ZnNiP (space group P4/nmm) / PBEsol / bulk modulus: 143 GPa
RbLi2AsBr6 (space group R-3) / optB88-vdW / bulk modulus: 17 GPa